ScGaO3 [C2/m] by r2SCAN meta-GGA => bulk modulus B 160 GPa
orthorhombic Ca3Pd2Ga2 [#57] by DFT (PBEsol) => bulk modulus B 59 GPa
tetragonal LaSc4Ag5 [#123] by r2SCAN meta-GGA => bulk modulus B 80 GPa
rhombohedral NiTiF6 [#148] by r2SCAN+U => bulk modulus B 23 GPa
tetragonal CuIn5Te8 [#111] by r2SCAN+rVV10 => bulk modulus B 31 GPa
orthorhombic In3PTe3 [#31] by r2SCAN meta-GGA => bulk modulus B 31 GPa
rhombohedral Th3AsN3 [#148] by r2SCAN meta-GGA => bulk modulus B 105 GPa
Cd2SiO5 [Imm2] by r2SCAN meta-GGA => bulk modulus B 75 GPa
orthorhombic Co2NiGe2 [#51] by r2SCAN meta-GGA => bulk modulus B 191 GPa
tetragonal ZrBi2 [#139] by r2SCAN+rVV10 => bulk modulus B 80 GPa
rhombohedral Y2CS [#166] by r2SCAN+rVV10 => bulk modulus B 113 GPa
gamma-Mg2GeO4 by r2SCAN+rVV10 => bulk modulus B 181 GPa [observed: bulk modulus 179 GPa (spinel, single crystal, 298 K, adiabatic)]